DFT results

C2 Si1 Zr1 in Pmc21, orthorhombic | PET-MAD-S 1.6 (machine-learned potential) | lowest zone-center optical phonon frequency (negative if imaginary): 118.4 cm^-1
hafnium oxysulfide in P213, cubic, +3% uniaxial strain along [001], other dimensions held | DFT (r2SCAN) | lowest zone-center optical phonon frequency (negative if imaginary): 101.1 cm^-1 | average ε_∞: 6.469 | long-wavelength index of refraction (isotropic average): 2.543